First-principles data

compound	symmetry	method	C11 [GPa]	C12 [GPa]	C13 [GPa]	C33 [GPa]	C44 [GPa]
GaInNAs	No. 156	SevenNet-0 (machine-learned potential)	35.74	40.39	47.59	97.95	12.41
SnCdSrH2	No. 156	PET-OMat-S (machine-learned potential)	70.55	39.72	17.31	-3.84	-5.46